Relaxed structures from a DFT study of S on C's site at the 90° Shockley partial in C (Fd-3m)

They can include metastable forms and reference structures, such as a clean host or a free molecule. Learned potentials proposed many of the starting structures, and made any amorphous part.

The defect in the dipole's cell (C575S, charge +2), relaxed in r2SCAN:
576
Lattice="12.3639 -12.4029 0.0097 13.8274 12.4029 -0.0127 0 0 10.0687" pbc="T T T"
C 12.925 -10.565 0.016
C 14.337 -10.035 0.017
C 9.916 -8.508 0.011
C 14.276 -8.491 0.012
C 11.366 -7.984 0.012
C 15.7 -7.961 0.008
C 6.918 -6.46 0.012
C 11.34 -6.434 0.009
C 15.684 -6.436 0.006
C 12.798 -5.922 0.008
C 12.816 -4.378 0.007
C 17.136 -4.415 0.003
C 14.282 -3.872 0.004
C 18.582 -3.938 0.013
C 5.4 -3.848 0.003
C 9.895 -3.841 0.005
C 18.601 -2.416 0.018
C 9.958 -2.287 0.007
C 14.349 -2.33 0.002
C 2.361 -1.814 0.016
C 11.475 -1.789 0.005
C 2.197 -0.246 0.033
C 11.627 -0.244 0.015
C 0.71 0.267 0.015
C 4.98 0.317 0.046
C 13.113 0.26 0.001
C 13.252 1.805 0.003
C 4.832 1.892 0.006
C 8.996 1.929 0.016
C 19.247 2.234 0.025
C 14.741 2.313 -0.001
C 10.43 2.376 0.005
C 23.823 2.352 0
C 19.263 3.818 0.013
C 10.485 3.9 0.003
C 14.815 3.859 0.001
C 11.932 4.393 0.002
C 16.299 4.365 0.001
C 20.753 4.353 0.005
C 7.634 5.943 -0.005
C 11.955 5.924 0.001
C 16.317 5.922 0.001
C 9.077 6.43 0.008
C 13.4 6.438 0
C 17.787 6.443 0.003
C 9.071 7.938 0.017
C 13.384 7.98 -0.002
C 17.767 8.01 -0.002
C 10.502 8.447 -0.007
C 14.821 8.505 -0.002
C 14.758 10.052 -0.002
C 20.042 -1.962 0.086
C 8.774 0.447 0.172
C 20.221 -0.478 0.288
C 7.272 0.458 0.842
S 21.836 -0.382 1.144
C 6.945 1.944 1.138
C 7.66 -3.812 1.234
C 7.672 -2.232 1.203
C 9.262 -1.739 1.248
C 18.055 -0.323 1.232
C 15.289 0.241 1.238
C 8.326 2.474 1.247
C 5.479 4.456 1.23
C 10.754 -10.574 1.273
C 12.18 -10.045 1.274
C 12.109 -8.498 1.271
C 16.423 -8.47 1.261
C 9.152 -8.019 1.271
C 13.545 -7.979 1.27
C 9.128 -6.444 1.266
C 13.523 -6.437 1.267
C 17.837 -6.442 1.253
C 19.28 -5.963 1.263
C 6.177 -5.937 1.27
C 10.603 -5.922 1.268
C 14.968 -5.925 1.265
C 19.279 -4.467 1.273
C 10.616 -4.362 1.266
C 14.987 -4.392 1.263
C 6.168 -4.346 1.259
C 20.71 -3.987 1.307
C 12.101 -3.858 1.266
C 16.437 -3.897 1.262
C 20.686 -2.497 1.344
C 16.492 -2.36 1.259
C 3.13 -2.321 1.275
C 12.168 -2.312 1.266
C 22.121 -2.057 1.279
C 17.938 -1.887 1.265
C 4.589 -1.761 1.283
C 13.658 -1.808 1.261
C 13.793 -0.263 1.254
C 4.436 -0.199 1.343
C 9.514 -0.19 1.31
C 2.892 0.293 1.304
C 10.972 0.282 1.282
C 24.749 0.256 1.25
C 19.875 1.69 1.326
C 11.1 1.831 1.267
C 15.443 1.784 1.252
C 2.712 1.856 1.269
C 21.554 2.225 1.275
C 12.565 2.329 1.263
C 16.971 2.278 1.253
C 4.1 2.403 1.259
C 17.028 3.836 1.258
C 21.494 3.826 1.264
C 12.635 3.87 1.261
C 8.345 3.958 1.256
C 18.525 4.339 1.272
C 9.784 4.423 1.261
C 14.101 4.379 1.259
C 9.798 5.933 1.266
C 14.125 5.924 1.259
C 18.531 5.925 1.263
C 11.236 6.435 1.261
C 15.585 6.441 1.258
C 11.226 7.959 1.261
C 15.566 7.994 1.258
C 12.65 8.489 1.257
C 17.02 8.527 1.258
C 12.594 10.032 1.253
C 14.005 10.567 1.255
C 13.862 12.139 1.255
C 19.487 0.158 1.445
C 7.369 -0.158 2.316
C 6.205 2.469 2.434
C 12.928 -10.565 2.534
C 14.338 -10.033 2.535
C 9.913 -8.512 2.531
C 14.277 -8.492 2.529
C 11.365 -7.986 2.529
C 15.7 -7.968 2.524
C 6.917 -6.461 2.527
C 11.339 -6.436 2.526
C 15.684 -6.442 2.522
C 8.39 -5.921 2.521
C 12.798 -5.923 2.525
C 17.12 -5.941 2.516
C 12.817 -4.379 2.524
C 17.131 -4.43 2.521
C 8.394 -4.337 2.511
C 18.569 -3.967 2.525
C 14.281 -3.873 2.522
C 5.431 -3.818 2.523
C 9.889 -3.834 2.525
C 18.584 -2.482 2.533
C 9.941 -2.276 2.529
C 14.347 -2.331 2.519
C 5.39 -2.219 2.515
C 2.353 -1.817 2.529
C 11.469 -1.785 2.53
C 15.81 -1.835 2.515
C 7.019 -1.698 2.45
C 15.933 -0.286 2.504
C 24.081 -0.296 2.5
C 2.192 -0.246 2.539
C 11.62 -0.243 2.544
C 17.386 0.188 2.477
C 0.715 0.267 2.524
C 13.116 0.261 2.528
C 17.647 1.738 2.535
C 13.255 1.806 2.521
C 22.364 1.807 2.541
C 4.807 1.942 2.525
C 8.965 1.878 2.515
C 14.745 2.312 2.516
C 23.819 2.346 2.522
C 10.415 2.353 2.523
C 19.26 3.814 2.548
C 10.477 3.89 2.52
C 14.817 3.859 2.517
C 6.2 3.965 2.471
C 20.753 4.349 2.527
C 11.929 4.387 2.519
C 16.302 4.365 2.517
C 7.63 4.452 2.508
C 11.953 5.92 2.52
C 16.32 5.925 2.516
C 7.635 5.95 2.519
C 9.079 6.431 2.529
C 13.399 6.436 2.517
C 17.794 6.45 2.519
C 9.074 7.935 2.546
C 13.383 7.978 2.517
C 17.778 8.026 2.514
C 10.503 8.448 2.532
C 14.819 8.503 2.515
C 14.754 10.049 2.514
C 11.859 10.54 2.514
C 22.835 -2.428 2.552
C 19.967 -1.953 2.643
C 8.821 0.318 2.552
C 22.596 0.277 2.606
C 19.243 2.231 2.58
C 5.029 0.445 2.697
C 19.651 -0.463 2.923
C 6.519 0.453 3.375
C 18.133 -0.451 3.611
C 6.848 1.932 3.67
C 10.753 -10.578 3.793
C 12.179 -10.047 3.793
C 12.108 -8.5 3.789
C 16.422 -8.464 3.787
C 9.159 -8.001 3.79
C 13.544 -7.98 3.787
C 9.135 -6.437 3.783
C 13.522 -6.439 3.785
C 17.841 -6.44 3.773
C 19.283 -5.951 3.786
C 6.176 -5.938 3.785
C 10.605 -5.918 3.784
C 14.966 -5.928 3.782
C 10.619 -4.362 3.782
C 14.985 -4.397 3.781
C 19.288 -4.448 3.794
C 6.168 -4.349 3.779
C 20.723 -3.961 3.818
C 12.103 -3.858 3.782
C 16.431 -3.905 3.778
C 7.656 -3.813 3.769
C 16.483 -2.38 3.776
C 3.12 -2.33 3.781
C 12.172 -2.314 3.783
C 7.665 -2.229 3.751
C 17.918 -1.933 3.765
C 22.094 -1.898 3.791
C 4.557 -1.762 3.779
C 13.66 -1.807 3.779
C 9.223 -1.74 3.808
C 13.796 -0.262 3.781
C 21.959 -0.313 3.79
C 4.287 -0.192 3.841
C 15.281 0.243 3.768
C 2.842 0.287 3.807
C 10.922 0.289 3.816
C 24.753 0.255 3.776
C 11.091 1.831 3.786
C 15.437 1.788 3.777
C 2.708 1.86 3.787
C 12.563 2.327 3.779
C 16.955 2.288 3.776
C 21.583 2.31 3.807
C 4.1 2.419 3.786
C 8.29 2.393 3.758
C 17.023 3.842 3.778
C 8.328 3.921 3.766
C 12.635 3.87 3.778
C 21.523 3.86 3.787
C 18.52 4.349 3.79
C 9.774 4.405 3.777
C 14.101 4.377 3.776
C 5.483 4.454 3.751
C 9.793 5.923 3.783
C 14.125 5.923 3.776
C 18.529 5.928 3.78
C 11.235 6.427 3.779
C 15.584 6.438 3.775
C 11.226 7.951 3.782
C 15.564 7.991 3.773
C 12.65 8.487 3.776
C 17.016 8.522 3.772
C 12.596 10.031 3.776
C 14.009 10.566 3.773
C 13.87 12.136 3.766
C 20.714 -2.453 3.851
C 9.368 -0.194 3.856
C 20.127 1.729 3.854
C 20.495 0.185 3.984
C 6.427 -0.178 4.83
C 9.911 -8.516 5.05
C 14.277 -8.491 5.047
C 11.363 -7.987 5.048
C 15.7 -7.96 5.043
C 6.917 -6.458 5.047
C 11.338 -6.436 5.044
C 15.686 -6.434 5.041
C 8.392 -5.923 5.038
C 12.797 -5.922 5.043
C 17.127 -5.93 5.034
C 12.816 -4.378 5.041
C 17.143 -4.411 5.038
C 8.399 -4.346 5.027
C 14.282 -3.872 5.039
C 18.589 -3.927 5.049
C 5.4 -3.847 5.037
C 9.895 -3.84 5.039
C 22.827 -2.424 5.041
C 5.341 -2.292 5.028
C 9.957 -2.287 5.041
C 14.35 -2.329 5.036
C 11.475 -1.789 5.04
C 15.822 -1.834 5.029
C 6.795 -1.724 4.962
C 15.986 -0.292 4.998
C 24.092 -0.287 5.026
C 11.627 -0.244 5.05
C 17.542 0.195 4.958
C 22.644 0.198 5.014
C 13.112 0.26 5.036
C 17.691 1.741 5.007
C 13.252 1.805 5.038
C 4.833 1.892 5.041
C 14.741 2.314 5.034
C 23.811 2.337 5.046
C 6.206 2.45 4.966
C 10.43 2.376 5.039
C 19.264 3.818 5.048
C 10.485 3.9 5.038
C 14.815 3.859 5.035
C 6.196 3.955 5
C 7.63 4.442 5.022
C 11.932 4.393 5.037
C 16.299 4.365 5.035
C 20.752 4.358 5.042
C 7.636 5.945 5.03
C 11.955 5.923 5.037
C 16.317 5.922 5.035
C 9.078 6.433 5.044
C 13.4 6.438 5.035
C 17.787 6.443 5.037
C 13.384 7.98 5.035
C 17.767 8.009 5.032
C 10.501 8.458 5.034
C 14.822 8.504 5.033
C 14.758 10.051 5.034
C 11.857 10.541 5.03
C 12.927 -10.566 5.054
C 14.338 -10.034 5.053
C 18.625 -2.399 5.057
C 20.068 -1.935 5.144
C 2.361 -1.814 5.051
C 2.198 -0.247 5.068
C 0.711 0.267 5.055
C 4.98 0.317 5.08
C 22.37 1.773 5.054
C 8.996 1.929 5.051
C 19.252 2.233 5.064
C 9.074 7.943 5.057
C 8.774 0.447 5.207
C 20.395 -0.455 5.438
C 7.272 0.458 5.876
C 21.891 -0.447 6.133
C 7.672 -2.232 6.237
C 6.945 1.944 6.172
C 10.752 -10.582 6.308
C 12.178 -10.047 6.309
C 12.108 -8.501 6.305
C 16.424 -8.47 6.295
C 9.146 -8.02 6.305
C 13.544 -7.979 6.304
C 9.127 -6.445 6.3
C 13.523 -6.438 6.301
C 17.839 -6.44 6.287
C 19.282 -5.959 6.297
C 6.176 -5.935 6.304
C 10.601 -5.922 6.302
C 14.969 -5.924 6.299
C 19.287 -4.46 6.307
C 10.616 -4.363 6.301
C 14.988 -4.391 6.297
C 6.168 -4.345 6.293
C 20.718 -3.972 6.343
C 12.1 -3.859 6.3
C 16.44 -3.894 6.295
C 7.66 -3.812 6.268
C 16.498 -2.357 6.291
C 3.13 -2.321 6.31
C 12.168 -2.313 6.3
C 17.947 -1.882 6.296
C 22.112 -1.945 6.297
C 4.589 -1.761 6.317
C 13.658 -1.807 6.295
C 9.262 -1.739 6.283
C 13.794 -0.263 6.287
C 18.087 -0.32 6.258
C 9.514 -0.19 6.345
C 15.291 0.242 6.271
C 24.745 0.248 6.288
C 2.893 0.293 6.339
C 10.972 0.282 6.316
C 11.1 1.831 6.302
C 15.445 1.784 6.285
C 2.714 1.856 6.304
C 21.532 2.229 6.306
C 12.564 2.329 6.298
C 16.973 2.278 6.286
C 4.101 2.404 6.293
C 8.326 2.474 6.282
C 17.029 3.836 6.292
C 21.49 3.826 6.297
C 12.635 3.87 6.296
C 8.345 3.959 6.291
C 18.524 4.341 6.305
C 9.784 4.423 6.295
C 14.101 4.379 6.294
C 5.48 4.458 6.264
C 9.798 5.934 6.3
C 14.125 5.924 6.293
C 18.531 5.926 6.297
C 11.236 6.437 6.296
C 15.585 6.441 6.293
C 11.224 7.963 6.296
C 15.566 7.994 6.292
C 12.649 8.49 6.292
C 17.02 8.527 6.292
C 12.592 10.031 6.288
C 14.004 10.566 6.291
C 13.858 12.137 6.292
C 20.714 -2.477 6.378
C 4.437 -0.199 6.378
C 19.896 1.7 6.363
C 19.54 0.16 6.486
C 7.369 -0.158 7.35
C 17.12 -5.94 7.55
C 8.394 -4.337 7.545
C 5.39 -2.219 7.549
C 15.811 -1.834 7.546
C 7.019 -1.698 7.485
C 15.938 -0.285 7.532
C 24.041 -0.295 7.517
C 17.395 0.189 7.501
C 22.485 0.204 7.465
C 22.335 1.77 7.533
C 8.965 1.878 7.55
C 14.745 2.312 7.549
C 23.799 2.327 7.544
C 6.205 2.469 7.468
C 6.201 3.965 7.505
C 7.631 4.452 7.541
C 13.382 7.978 7.55
C 17.777 8.026 7.549
C 14.819 8.503 7.549
C 14.754 10.049 7.547
C 11.85 10.545 7.542
C 12.929 -10.565 7.566
C 14.339 -10.033 7.568
C 9.906 -8.522 7.561
C 14.277 -8.492 7.562
C 11.361 -7.991 7.562
C 15.7 -7.968 7.558
C 6.916 -6.459 7.561
C 11.337 -6.438 7.56
C 15.684 -6.442 7.556
C 8.389 -5.92 7.555
C 12.797 -5.924 7.559
C 12.816 -4.379 7.557
C 17.132 -4.43 7.553
C 18.57 -3.966 7.556
C 14.281 -3.873 7.555
C 5.431 -3.818 7.557
C 9.889 -3.834 7.559
C 18.586 -2.482 7.562
C 22.824 -2.409 7.559
C 9.941 -2.276 7.564
C 14.348 -2.331 7.552
C 2.353 -1.817 7.563
C 11.469 -1.785 7.564
C 2.192 -0.246 7.573
C 11.62 -0.243 7.578
C 0.717 0.266 7.556
C 8.821 0.318 7.586
C 13.116 0.261 7.562
C 17.651 1.74 7.566
C 13.255 1.806 7.555
C 4.808 1.942 7.559
C 19.241 2.238 7.608
C 10.415 2.353 7.557
C 19.258 3.818 7.582
C 10.477 3.89 7.554
C 14.817 3.859 7.551
C 11.929 4.387 7.553
C 16.302 4.365 7.551
C 20.751 4.355 7.557
C 11.952 5.92 7.553
C 16.32 5.925 7.55
C 7.636 5.951 7.552
C 9.079 6.433 7.562
C 13.398 6.436 7.552
C 17.794 6.45 7.553
C 9.076 7.938 7.574
C 10.498 8.464 7.558
C 19.968 -1.95 7.664
C 5.029 0.445 7.732
C 19.638 -0.464 7.939
C 6.519 0.453 8.41
C 18.131 -0.453 8.636
C 21.932 -0.316 8.748
C 6.848 1.932 8.704
C 10.749 -10.58 8.813
C 12.177 -10.048 8.821
C 12.107 -8.501 8.821
C 16.422 -8.465 8.821
C 9.158 -8.002 8.82
C 13.543 -7.98 8.82
C 9.135 -6.438 8.815
C 13.522 -6.44 8.818
C 17.84 -6.441 8.806
C 19.282 -5.954 8.818
C 6.176 -5.938 8.82
C 10.605 -5.918 8.817
C 14.966 -5.928 8.815
C 19.285 -4.452 8.825
C 10.619 -4.362 8.816
C 14.984 -4.398 8.814
C 6.168 -4.349 8.814
C 20.72 -3.966 8.845
C 12.103 -3.858 8.816
C 16.43 -3.906 8.811
C 7.656 -3.813 8.803
C 16.48 -2.382 8.808
C 3.12 -2.33 8.815
C 12.172 -2.314 8.817
C 7.665 -2.229 8.785
C 17.912 -1.936 8.792
C 22.083 -1.899 8.809
C 4.557 -1.762 8.813
C 13.661 -1.807 8.812
C 9.223 -1.74 8.842
C 13.797 -0.262 8.814
C 15.282 0.243 8.798
C 2.842 0.287 8.841
C 24.749 0.251 8.779
C 11.091 1.831 8.821
C 15.437 1.788 8.81
C 2.708 1.86 8.821
C 12.563 2.327 8.813
C 16.955 2.288 8.808
C 21.577 2.309 8.814
C 4.1 2.419 8.82
C 8.29 2.393 8.792
C 17.022 3.843 8.812
C 8.328 3.921 8.8
C 12.635 3.87 8.812
C 21.521 3.859 8.812
C 9.774 4.405 8.811
C 14.101 4.377 8.81
C 18.52 4.351 8.823
C 5.483 4.453 8.784
C 9.792 5.923 8.815
C 14.125 5.923 8.81
C 18.529 5.928 8.815
C 11.234 6.428 8.811
C 15.584 6.438 8.809
C 11.225 7.953 8.807
C 15.564 7.991 8.807
C 12.649 8.488 8.807
C 17.015 8.523 8.807
C 12.594 10.033 8.8
C 14.007 10.567 8.804
C 13.867 12.137 8.793
C 20.705 -2.461 8.87
C 4.287 -0.192 8.875
C 9.368 -0.194 8.891
C 10.923 0.289 8.85
C 20.116 1.734 8.88
C 20.464 0.188 8.979
C 6.427 -0.178 9.864
C 22.69 0.264 9.912
C 6.795 -1.724 9.996
C 15.982 -0.292 10.031
C 24.113 -0.284 10.038
C 17.528 0.193 9.991
C 17.685 1.74 10.04
C 6.206 2.449 10.001
C 6.196 3.954 10.034
C 8.392 -5.924 10.072
C 17.125 -5.933 10.068
C 8.399 -4.346 10.062
C 22.831 -2.436 10.055
C 5.341 -2.292 10.062
C 15.819 -1.835 10.062
C 22.385 1.81 10.053
C 7.629 4.441 10.056
C 11.858 10.541 10.057
